Simulation summary

Task: estimate the GGA-PBE result for As substituting for Si in LaCu2Si2 (I4/mmm) (1 in 10).
Answer: DOS within ~0.4 eV of E_F 0.254 states/eV per atom

Q: What does GGA-PBE give for a freestanding sheet of ordered Sn0.5Ge0.5Te0.5Se1.5?
A: The DOS within ~0.4 eV of E_F is 0.342 states/eV per atom.

Q: What does r²SCAN give for lanthanum carbide (La2C3) (#220)?
A: The DOS within ~0.4 eV of E_F is 0.609 states/eV per atom.

Q: What does GGA-PBEsol give for a neutral Rh vacancy in RhB (P63/mmc) (32-atom cell)?
A: The DOS within ~0.4 eV of E_F is 0.181 states/eV per atom.

Task: estimate the r²SCAN result for a gallium dopant on an aluminum site (Ga(Al)) (site 3 of 4) in Ti-Mo-Al compound TiMoAl4 (#38) (substituted fraction x = 1/24).
Answer: DOS within ~0.4 eV of E_F 0.567 states/eV per atom

Task: estimate the GGA-PBE result for the Fe-Co compound Fe3Co (#51).
Answer: DOS within ~0.4 eV of E_F 0.625 states/eV per atom, spin polarization P close to the Fermi level -4.10 % and maximum site-projected spin moment 2.698 Bohr magnetons

Task: estimate the r²SCAN result for Ti2NbHfPb4O12 (#38) (remark: doubtful).
Answer: DOS within ~0.4 eV of E_F 0.178 states/eV per atom

Task: estimate the r²SCAN result for Cl substituting for Se (next to 2 Mo and 1 W) in NbW2MoSe8 (Pmm2) (1 in 16) (remark: doubtful: the average over energy may be far from the value at the Fermi level itself, and can even change the other way).
Answer: DOS within ~0.4 eV of E_F 0.275 states/eV per atom

Q: What does GGA-PBE give for tantalum niobium carbide (Ta2Nb4C3) (#164)?
A: The DOS within ~0.4 eV of E_F is 0.419 states/eV per atom.

Task: estimate the GGA-PBE result for a neutral missing carbon atom (v(C)) (next to 3 C) in SiC (#8) (calculated in a cell of 30 atoms) (remark: doubtful).
Answer: DOS within ~0.4 eV of E_F 0.184 states/eV per atom

Task: estimate the GGA-PBE result for a neutral O vacancy (next to 2 Ir and 1 Rh) in RhIrO4 (Cmmm) (24-atom cell).
Answer: DOS within ~0.4 eV of E_F 0.514 states/eV per atom

Q: What does LDA give for neutral germanium on the silicon site (Ge(Si)) (next to 3 C and 1 Ge) in Si3CGe2 (#156) (calculated in a cell of 24 atoms)?
A: The DOS within ~0.4 eV of E_F is 0.134 states/eV per atom.

Q: What does GGA-PBEsol give for a zinc dopant on a gallium site (Zn(Ga)) in GaSbP6 (#160) (biaxially strained by +2% in the ordered crystal's own (0001) plane, 1 out of 4)?
A: The DOS within ~0.4 eV of E_F is 0.187 states/eV per atom.

Task: estimate the SCAN result for 6R-CaSi2 (R-3m).
Answer: DOS within ~0.4 eV of E_F 0.146 states/eV per atom

Task: estimate the GGA-PBEsol result for Ti substituting for Hf in HfNbN2 (P3m1) (1 in 9).
Answer: DOS within ~0.4 eV of E_F 0.358 states/eV per atom

Task: estimate the LAK result for Ag4B3C (P-6m2).
Answer: DOS within ~0.4 eV of E_F 0.216 states/eV per atom